With r2SCAN+rVV10, we obtain for TlCaTeBr (R3m) a formation energy of -1.44 eV per atom.

With DFT (r2SCAN), we obtain for orthorhombic Zr₃NiS (No. 62) a formation energy of -0.86 eV per atom.

Calculations on Y6Mg5In (Cmmm) with DFT (r2SCAN) yield a formation energy of -0.22 eV per atom.

Calculations on rhombohedral Ti₈C₃ON₄ (No. 166) with DFT (r2SCAN) yield a formation energy of -1.73 eV per atom.